Computed values

* pristine Mo(110), reaction MoO2Cl2 → MoO2Cl* + Cl* at a full inhibitor layer of butylamine (bound by BuNH2 → C4H10N* + ½ H2; 5.9 per nm²), less one molecule per cell,, 1.54 nm² supercell, gas pressure 10 Pa: transition-state theory on rev-vdW-DF2//r2SCAN+rVV10 (remark: not checked against measurements; from a constrained structure, not a true saddle; the adsorbed precursor is ionized, so this holds only at about one per cell; the inhibitors move aside, over an unknown barrier; the rate leaves out the wait in a deeper state, so may be far too fast; the top may be a constrained point on the way into the layer; with estimated vibrations) log k (base 10, k in s⁻¹) for the surface reaction from the adsorbed state at 400 °C 1.6
* SiOCH, modeled as methylated amorphous SiO₂ with 2.8 Si-CH₃ and 1.4 OH per nm², reaction Ru(acac)2(CO)2 → Ru(acac)2(CO)* + CO (Ru(acac)2(CO)2 = bis(acetylacetonato)dicarbonylruthenium) at a full inhibitor layer of (dimethylamino)trimethylsilane (bound by SiMe3(NMe2) + H* → SiC3H9* + C2H7N; 0.7 per nm²), 1.45 nm² supercell, gas pressure 10 Pa: transition-state theory on optB88-vdW//r2SCAN+rVV10 (remark: not checked against measurements; one patch of a glass that a learned potential made; the slab may have a lower form; with estimated vibrations) log k (base 10, k in s⁻¹) for the surface reaction from the adsorbed state at 250 °C -8.5
* bare W(110), reaction [CH2O]* + Ru(EtCp)2 → EtCp* + [CH2O]Ru(EtCp)* (Ru(EtCp)2 = bis(ethylcyclopentadienyl)ruthenium) at a full inhibitor layer of trimethoxy(propyl)silane (bound by Si(nPr)(OMe)3 → SiC5H13O2* + CH2O* + ½ H2; 2.0 per nm²), 1.48 nm² cell, gas at 10 Pa: transition-state theory on rev-vdW-DF2//r2SCAN+rVV10 (remark: not checked against measurements; from a constrained structure, not a true saddle; with estimated vibrations) log k (base 10, k in s⁻¹) for the surface reaction from the adsorbed state at 250 °C -39.4
* amorphous MoO₃ with 4.1 OH/nm² (model of the native oxide on Mo), reaction [C6H6N]* + Hf(NMe2)4 → NMe2* + [C6H6N]Hf(NMe2)3 (Hf(NMe2)4 = tetrakis(dimethylamido)hafnium) at a full inhibitor layer of aniline (bound by aniline + OH* → C6H6N* + H2O; 2.7 per nm²), 1.46 nm² supercell, gas pressure 10 Pa: transition-state theory on HSE06-D3(BJ)//r2SCAN+rVV10 (remark: not checked against measurements; a structure isn't fully relaxed; an inhibitor lifts off the surface, over an unknown barrier; from a constrained structure, not a true saddle; its electronic state is in doubt; one patch of a glass that a learned potential made; with estimated vibrations) log k (base 10, k in s⁻¹) for the surface reaction from the adsorbed state at 250 °C 4.8
* amorphous WO₃ with an OH density of 4.1 nm⁻², as a model of native W oxide, reaction [C4H10O3P]* + Ru(tmm)(CO)3 → [C4H10O3P]Ru(tmm)(CO)2* + CO (Ru(tmm)(CO)3 = tricarbonyl(trimethylenemethane)ruthenium) at a full inhibitor layer of butylphosphonic acid (bound by BuPO3H2 + OH* → PC4H10O3* + H2O; 1.4 per nm²), 1.46 nm² supercell, gas pressure 10 Pa: transition-state theory on HSE06-D3(BJ)//r2SCAN+rVV10 (remark: not checked against measurements; from a constrained structure, not a true saddle; its electronic state is in doubt; may be too low, as electrons probably enter the slab's coarsely sampled conduction band; one patch of a glass that a learned potential made; with estimated vibrations) log k (base 10, k in s⁻¹) for the surface reaction from the adsorbed state at 250 °C -11.3
* amorphous Ta₂O₅ with 4.7 OH/nm², reaction O-[C5H13O2Si]* + MoO2Cl2 → O-MoO2Cl* + [C5H13O2Si]Cl at a full inhibitor layer of trimethoxy(propyl)silane (bound by Si(nPr)(OMe)3 + H* → SiC5H13O2* + CH4O; 1.6 per nm²), less one molecule per cell,, 1.27 nm² supercell, gas pressure 10 Pa: transition-state theory on rev-vdW-DF2//r2SCAN+rVV10 (remark: not checked against measurements; an unconfirmed saddle; one patch of a glass that a learned potential made; the slab has a lower form; with estimated vibrations) log k (base 10, k in s⁻¹) for the surface reaction from the adsorbed state at 400 °C -1.9
* amorphous HfO2 with 6.7 OH per nm², reaction triazole → C2H2N3* + H* (by N-H scission; triazole = 1,2,4-triazole), 1.19 nm² cell, gas at 10 Pa: transition-state theory on HSE06-D3(BJ)//r2SCAN+rVV10 (remark: r2SCAN+rVV10 missed its lab check on sticking probabilities; one patch of a glass that a learned potential made; with estimated vibrations) log k (base 10, k in s⁻¹) for the surface reaction from the adsorbed state at 250 °C 9.6
* bare TiN(100), reaction [C6H6N]* + Mo(C6H6)2 → [C6H6N]Mo(C6H6)* + C6H6 at a full inhibitor layer of aniline (bound by aniline → C6H6N* + ½ H2; 4.5 per nm²), 1.78 nm² cell, gas at 10 Pa: transition-state theory on rev-vdW-DF2//r2SCAN+rVV10 (remark: not checked against measurements; a structure isn't fully relaxed; from a constrained structure, not a true saddle; with estimated vibrations) log k (base 10, k in s⁻¹) for the surface reaction from the adsorbed state at 250 °C -43.3
* amorphous Si3N4 with 4.3 NH2 and 4.3 NH per nm², carrying the product of Ru(tmm)(CO)3 → Ru(tmm)(CO)2* + CO, reaction Ru(tmm)(CO)2* + H2 → RuH(CO)2(tmm·H)* (and then RuC6H8O2 leaves to the gas), 1.16 nm² cell, gas at 10 Pa: transition-state theory on optB88-vdW//r2SCAN+rVV10 (remark: not checked against measurements; its edge-sharing tetrahedra may be unusually reactive; one patch of a glass that a learned potential made; the slab has a lower form) log k (base 10, k in s⁻¹) for the surface reaction from the adsorbed state at 250 °C 2.9
* bare Cu(111), reaction SiH2I2 → SiHI2* + H*, 0.88 nm² cell, gas at 10 Pa: transition-state theory on optB88-vdW//r2SCAN+rVV10 (remark: r2SCAN+rVV10 missed its lab check on sticking probabilities; the adsorbed molecule has a nearly broken bond; with estimated vibrations) log k (base 10, k in s⁻¹) for the surface reaction from the adsorbed state at 250 °C 1.5
* pristine Ru(0001), reaction HfI4 → HfI3* + I* at a full inhibitor layer of butanethiol (bound by BuSH → C4H9S* + ½ H2; 5.7 per nm²), less one molecule per cell,, 1.57 nm² supercell, gas pressure 10 Pa: transition-state theory on rev-vdW-DF2//r2SCAN+rVV10 (remark: not checked against measurements; from a constrained structure, not a true saddle; the top may be a constrained point on the way into the layer; with estimated vibrations) log k (base 10, k in s⁻¹) for the surface reaction from the adsorbed state at 250 °C -16.8
* amorphous Al₂O₃ with 7.2 OH/nm², reaction CF3COOH → O2CCF3* + H*, 1.11 nm² supercell, gas pressure 10 Pa: transition-state theory on optB88-vdW//r2SCAN+rVV10 (remark: r2SCAN+rVV10 missed its lab check on sticking probabilities; one patch of a glass that a learned potential made; other bonds change too; the slab has a lower form; with estimated vibrations) log k (base 10, k in s⁻¹) for the surface reaction from the adsorbed state at 250 °C 11.0
* Cu₂O(100) slab with 5.6 bridge-bonded OH per nm² (native Cu oxide model), reaction O-H* + CoCp(CO)2 → O-Co(CO)2* + CpH (CoCp(CO)2 = dicarbonyl(cyclopentadienyl)cobalt), 1.43 nm² supercell, gas pressure 10 Pa: transition-state theory on rev-vdW-DF2//r2SCAN+rVV10 (remark: this method missed its lab check on sticking probabilities; its electronic state is in doubt; with estimated vibrations) log k (base 10, k in s⁻¹) for the surface reaction from the adsorbed state at 250 °C -2.4
* pristine Pt(111), reaction [C5H14NSi]* + MoO2Cl2 → Cl* + [C5H14NSi]MoO2Cl* at a full inhibitor layer of (dimethylamino)trimethylsilane (bound by SiMe3(NMe2) → SiC5H14N* + ½ H2; 1.8 per nm²), 1.67 nm² supercell, gas pressure 10 Pa: transition-state theory on rev-vdW-DF2//r2SCAN+rVV10 (remark: not checked against measurements; from a constrained structure, not a true saddle; the top may be a constrained point on the way into the layer; with estimated vibrations) log k (base 10, k in s⁻¹) for the surface reaction from the adsorbed state at 400 °C 9.1
* amorphous TiO₂ with 4.1 OH/nm², reaction HfCl4 → HfCl4* (between the inhibitors) at a full inhibitor layer of 3-hexyne (bound by hexyne + H* → C6H11*; 2.7 per nm²), 1.46 nm² supercell, gas pressure 10 Pa: transition-state theory on rev-vdW-DF2//r2SCAN+rVV10 (remark: not checked against measurements; a lower path may exist; from a constrained structure, not a true saddle; one patch of a glass that a learned potential made; the top may be a constrained point on the way into the layer; with estimated vibrations) log k (base 10, k in s⁻¹) for the surface reaction from the adsorbed state at 250 °C -2.1
* amorphous Si₂N₂O with surface coverages of 1.7 nm⁻² for NH₂, 3.4 nm⁻² for OH and 3.4 nm⁻² for NH, reaction N-H* + PH2(tBu) → N-PH2* + isobutane (PH2(tBu) = (tert-butyl)phosphine), 1.18 nm² supercell, gas pressure 10 Pa: transition-state theory on optB88-vdW//r2SCAN+rVV10 (remark: r2SCAN+rVV10 missed its lab check on sticking probabilities; its edge-sharing tetrahedra may be unusually reactive; one patch of a glass that a learned potential made; the slab has a lower form; with estimated vibrations) log k (base 10, k in s⁻¹) for the surface reaction from the adsorbed state at 250 °C -17.7